Compound; Space group; Case; Method; Result
TlLa2NaTe4; P2/m; -; PBE0; calculated smallest direct gap 2.583 eV
AlGaTl3Sb5; Imm2; -; PET-MAD-S 1.6 (machine-learned potential); "shear modulus (Hill average) 18.80 GPa; Young's modulus (Hill average) 49.33 GPa; Poisson's ratio (Hill average) 0.312; longitudinal speed of sound in a polycrystal 3.269 km/s; transverse speed of sound in a polycrystal 1.707 km/s; elastic Debye temperature 175.6 K"
PbAu; P21/m; lattice fixed to that of AuSn; r2SCAN meta-GGA; "density of states within about 0.2 eV of the Fermi level 0.360 states/eV per atom; mean Fermi velocity 10.20 10⁵ m/s"
Cd2Hg2S3Se; Pm; -0.75% biaxial strain in the (010) plane; PET-MAD-S 1.6 (machine-learned potential); "energy relative to the unstrained cell 0.677 meV/atom; mean in-plane stress, positive in tension -0.542 GPa"